Calculated properties

Ag2SnTe3 (Cmc21), (100) surface, 13.5 Å film by hybrid DFT (HSE06) => computed Eg 1.1 eV [experiment: bulk Ag2SnTe3 (phase not stated): band gap = 0.08 eV (electrical)]
Ag4SiGeSe2Te4 (Cm) by GW (G0W0 from r2SCAN) => computed Eg 0.8 eV
AlGa2Te3 (C2/m, #12) by HSE06+D3 => computed Eg 1.9 eV
GeO2 (Pna21), (010) surface, 7.2 Å film by r2SCAN+rVV10 => computed Eg 2.9 eV [experiment: bulk GeO2 (amorphous): optical gap = 5.63 eV]
ordered Si0.5Ge0.5(010) slab (Cm, #8), 5.9 Å film, hydrogen-capped by HSE06@PBE => computed Eg 2.1 eV [experiment: Si0.5Ge0.5 (alloy, amorphous): optical gap = 1.45 eV (film, hydrogenated a-Si,Ge:H, about 50 at.% Ge, glow discharge, Tauc plot)]
Ru2MoNb3, film, in (010) orientation,, about 13 Å thick ({110} on the underlying cubic axes), with Ir for the outermost Ru by hybrid DFT (HSE06) => computed Eg 0.0 eV
Ni2Cu2Al3 (R3m), (11-20) surface, 4.0 Å film by DFT-PBEsol => computed Eg 0.0 eV
In6Zr5Hf(001) slab (Immm, #71), 13.2 Å film by hybrid DFT (HSE06) => computed Eg 0.0 eV
SrPb2F6 (Immm) by hybrid DFT (HSE06) => computed Eg 5.9 eV
Ag2CdI4 (silver cadmium iodide) (I-42m, #121), (101) surface, 5.7 Å film by hybrid DFT (HSE06) => computed Eg 3.6 eV
BiAsS3(001) slab (Pnma, #62), 19.5 Å film by SCAN+rVV10 => computed Eg 1.0 eV
Pt3Si (C2/m), (010) surface, 11.7 Å film by hybrid DFT (HSE06) => computed Eg 0.0 eV
ordered MgGa0.5AlIn0.5O4 (Cm, #8) by DFT-PBEsol => computed Eg 2.5 eV
Nb5Mo3 (P4/mmm), (110) surface, 9.1 Å film by hybrid DFT (HSE06) => computed Eg 0.0 eV
InSbSe (Pm, #6), nanosheet, 4 layers by r2SCAN+D3(BJ) => computed Eg 0.3 eV
MgHfZrPd (P4mm), (110) surface, 11.5 Å film by HISS => computed Eg 0.0 eV
In6Cu3Co(11-20) slab (P3m1, #156), 4.5 Å film by hybrid DFT (HSE06) => computed Eg 0.0 eV
Ga2MgS2Se2 (P1, #1) by hybrid DFT (HSE06) => computed Eg 3.3 eV
Sn7Au2Ni4(001) slab (C2/m, #12), 8.2 Å film by hybrid DFT (HSE06) => computed Eg 0.0 eV
YAsS4 (P-1, #2) by r2SCAN+D3(BJ) => computed Eg 1.7 eV
ZnMn2C(11-20) slab (R-3m, #166), 5.6 Å film by HISS => computed Eg 0.0 eV
Ni4Pt2Co, film, in (100) orientation,, about 8 Å thick (on the ordered crystal's own axes), with Au for the outermost Pt by DFT (r2SCAN) (remark: doubtful: the cell isn't fully relaxed) => computed Eg 0.0 eV
KInSbH (R3m), (11-20) surface, 6.8 Å film by r2SCAN+D3(BJ) => computed Eg 0.7 eV
ZrHfCSi(110) slab (P4/mmm, #123), 7.5 Å film by hybrid DFT (HSE06) => computed Eg 0.0 eV